First-principles data

Compound & Space group & Case & Method & Remark & Result & expt. \\
\hline
HfSiO$_{4}$ (hafnium silicate) & Cmmm & at 6 GPa & PBE0@PBE & - & calculated energy band gap 4.5 eV & HfSiO4 (amorphous) at ambient pressure: band gap = 6.0 eV \\
zinc-blende indium nitride & - & - & DFT-HSE06 & - & calculated energy band gap 0.4 eV & band gap = 0.61 eV (zincblende, direct) \\
HfC (hafnium carbide) & P6$_{3}$mc & (0001) in-plane biaxial strain of -0.5% & PBE0@PBE & - & calculated E$_{g}$^dir 2.215 eV & - \\
K$_{4}$ZnBi$_{2}$ & C222$_{1}$ & - & HSE06@PBE & - & calculated energy band gap 0.9 eV & - \\
YbSi & Cmcm & +1.6% strain along the [100] axis, no transverse cell relaxation & WC & doubtful: the average over energy may be far from the value at the Fermi level itself, and can even change the other way & DOS within ~0.2 eV of E$_{F}$ 2.902 states/eV per atom & - \\
CaCH2O3Cl & C2/m & - & DFT-r2SCAN & - & smallest first-neighbour distance of carbon 1.261 Å; largest C–ligand distance in the first coordination shell 1.261 Å & - \\
ordered In$_{0.75}$Ga$_{0.25}$N & R3m & - & PET-OMat-S (machine-learned potential) & - & atomic volume 15 A^3/atom & - \\
TaMn$_{2}$Al & Fm-3m & - & SevenNet-l3i5 (machine-learned potential) & - & atomic volume 13 A^3/atom & - \\
2H-WS2 & P63/mmc & -2.25% uniaxial strain along [11-20] & GFN1-xTB (tight binding) & doubtful: it relaxed to a cell whose proportions differ from the given one's by over 8% & effective mass of electrons 0.82 m_0 & - \\
Tl$_{5}$Sb$_{4}$Bi & Cm & - & r²SCAN+rVV10 & - & calculated energy band gap 0.0 eV & - \\
ordered In$_{0.5}$Al$_{0.5}$As & P-3m1 & lattice fixed to that of GaAlAs$_{2}$ & optB88-vdW & - & lowest zone-center optical phonon frequency (negative if imaginary) 96.81 cm^-1 & - \\
InSb (indium antimonide) & F-43m & lattice fixed to that of GaSb & TPSS & - & calculated energy band gap 0.8 eV & unstrained InSb (zincblende, F-43m): band gap = 0.18 eV (298 K) \\